First-principles data

When a B atom occupying a Si lattice site next to a B atom occupying a Si lattice site in β-Si3N4 (charge -1, spin 1/2, about Cs symmetry, nucleus: N with 3 Si at 1.72 to 1.73 Å, 2.83 Å from the atom with the most spin, mean of 2 alike) is calculated with r²SCAN on HSE06 geometries, the quadrupolar coupling constant CQ for nitrogen-14 is -1.77 MHz and the site spin magnetisation (Voronoi-cell integration) is 0.058 electrons.